r2SCAN+rVV10//rev-vdW-DF2 run on the reaction Rh(acac)(cod)* → Rh(cyclo[CH2CH2CHCHCH2CHCHCH])(acac)* + H* on Rh(111) precovered with 2.5 CH3 per nm², 1.57 nm² cell, acac: acetylacetonate, cod: 1,5-cyclooctadiene (remark: the same calculation in rev-vdW-DF2 missed its lab check on clean surfaces' barriers; the search may have missed a lower arrangement of the layer; any barrier to entering the layer is left out; the slab's lower magnetic state isn't used) finished: apparent activation energy relative to the gas-phase reactant = -2.12 eV
optB88-vdW//rev-vdW-DF2 run on the reaction NH3* → NH2* + H* on Ru(0001) precovered with 1.9 chd per nm², 1.59 nm² cell, chd: 1,3-cyclohexadiene (remark: the same calculation in rev-vdW-DF2 missed its lab check on clean surfaces' barriers; any barrier to entering the layer is left out) finished: apparent activation energy relative to the gas-phase reactant = 0.19 eV
optB88-vdW//rev-vdW-DF2 run on decomposition of surface-bound C2H4 to surface-bound CH2CH and H on Mo(110) with 8.0 coadsorbed O atoms per nm², 1.12 nm² of surface per periodic cell (remark: the same calculation in rev-vdW-DF2 missed its lab check on clean surfaces' barriers; the layer rearranges into a higher form than its reference, and a lower one may exist; any barrier to entering the layer is left out) finished: apparent activation energy relative to the gas-phase reactant = -0.34 eV